Calculated properties

We ran LAK on r²SCAN geometries on an O atom (bonded to 2 In, 1 Ga and 2 Zn; 3.01 Å from the defect) at an O vacancy (charge 0; the missing O was bonded to 1 In, 1 Ga and 2 Zn; nearest metals In at 1.7 Å, Zn at 1.9 Å, Zn at 2.1 Å, Ga at 2.6 Å and In at 3.3 Å) in amorphous form of InGaZnO4 (remark: such values missed their lab check; a learned potential made the glass) and found that its oxygen-17 quadrupolar coupling C_Q is 1.19 MHz.